[r2SCAN] CuNbO3 (space group C2/m): energy above the convex hull = 32 meV atom⁻¹, E_coh per atom = 5.91 eV atom⁻¹, crystallographic density Dx = 4.93 g/cc
[HSE06] Ag0.5Ga1.5O3 (space group C2/m, monoclinic), randomly substituted solid solution (remark: The cell didn't keep the structure that is given, since its atoms moved up to 0.9 Å from their sites, so its values are those of a distorted form): calculated band gap = 1.0 eV